{"formula": "delafossite CuGaO₂", "case": "Mo on the Ga site, 14.3% Mo doping", "xc": "DFT-r2SCAN", "net spin moment of the cell [μB]": 3}
{"formula": "RbMgIrCl6", "sg": "P312", "case": "neutral Rb interstitial, 27-atom cell", "xc": "r2SCAN+D3(BJ)-ATM", "net spin moment of the cell [μB]": 1, "largest spin moment on one atom [μB]": 0.223}
{"formula": "K4ZnSb2", "sg": "R-3m", "case": "Cu substituting for Zn, 1 in 4", "xc": "DFT-HSE06", "net spin moment of the cell [μB]": 1, "largest spin moment on one atom [μB]": 0.221}
{"formula": "Ga₂MnWO₈", "sg": "#65", "case": "neutral vacancy on the O sublattice (next to 2 Ga and 1 W), supercell of 24 atoms", "xc": "DFT-PBEsol", "net spin moment of the cell [μB]": 6, "largest spin moment on one atom [μB]": 2.595}
{"formula": "inverse spinel NiFe₂O₄", "sg": "#74", "case": "Au on the Ni site, substitution level 1/4", "xc": "DFT-PBEsol", "remark": "doubtful: two programs disagree under PBEsol", "net spin moment of the cell [μB]": 20.99}
{"formula": "CoP₂O₇", "sg": "#5", "case": "neutral vacancy on the P sublattice, supercell of 30 atoms", "xc": "PBE0-1/3", "net spin moment of the cell [μB]": 6, "largest spin moment on one atom [μB]": 1.337}
{"formula": "La₂CoPtO₆", "sg": "#14", "case": "In on the Co site, substitution level 1/4", "xc": "r2SCAN+rVV10", "net spin moment of the cell [μB]": 8, "largest spin moment on one atom [μB]": 2.556}
{"formula": "HfTiF6", "sg": "Fm-3m", "case": "O substituting for F, 16.7% O", "xc": "HSE12s", "net spin moment of the cell [μB]": 1, "largest spin moment on one atom [μB]": 0.746}
{"formula": "In₄Al₃P₇", "sg": "#160", "case": "neutral vacancy on the Al sublattice (site 2 of 3), supercell of 42 atoms", "xc": "r2SCAN+D4", "remark": "doubtful: the moment doesn't fit the electron count, so bands are partly filled on this k-mesh", "net spin moment of the cell [μB]": 0.875, "largest spin moment on one atom [μB]": 0.089}
{"formula": "Y3InO6", "sg": "R-3", "case": "Zn substituting for In (site 2 of 2), 1 in 4", "xc": "DFT-PBEsol", "net spin moment of the cell [μB]": 1, "largest spin moment on one atom [μB]": 0.105}
{"formula": "TaPt₃Se₆Te₂", "sg": "#156", "case": "vanadium on the Pt site (site 1 of 3), substitution level 1/9", "xc": "r2SCAN+D3(BJ)", "remark": "doubtful", "net spin moment of the cell [μB]": 0.057, "spin polarisation near the Fermi level [%]": 18.92}
{"formula": "CsO₃Cl", "sg": "#160", "case": "Se on the Cl site, substitution level 1/7", "xc": "DFT-r2SCAN", "net spin moment of the cell [μB]": 1, "largest spin moment on one atom [μB]": 0.207}
{"formula": "K₃CrO₈", "sg": "#121", "case": "neutral Li interstitial, supercell of 24 atoms", "xc": "PBEsol+SOC", "net spin moment of the cell [μB]": 3, "largest spin moment on one atom [μB]": 1.904, "largest orbital moment on one atom, in size [μB]": 0.035}
{"formula": "GaAl5P6", "sg": "R3", "case": "neutral Al vacancy (site 2 of 3), 48-atom cell", "xc": "PBEsol+SOC", "remark": "doubtful: the moment doesn't fit the electron count, so bands are partly filled on this k-mesh", "net spin moment of the cell [μB]": 2.651, "largest spin moment on one atom [μB]": 0.223, "largest orbital moment on one atom, in size [μB]": 0.001}
{"formula": "MnZn₂O₃", "sg": "#9", "case": "F on the O site (site 1 of 3), substitution level 1/18", "xc": "DFT-HSE06", "remark": "doubtful", "net spin moment of the cell [μB]": 0.250, "largest spin moment on one atom [μB]": 4.485}
{"formula": "thortveitite-type In2Ge2O7", "sg": "C2/m", "case": "W substituting for In, 1 in 6", "xc": "DFT-PBEsol", "remark": "doubtful: the moment doesn't fit the electron count, so bands are partly filled on this k-mesh", "net spin moment of the cell [μB]": 1.444, "largest spin moment on one atom [μB]": 0.615}